1. ScCo2Zn in Cmcm: MACE-MPA-0 (machine-learned potential) K_0 127 GPa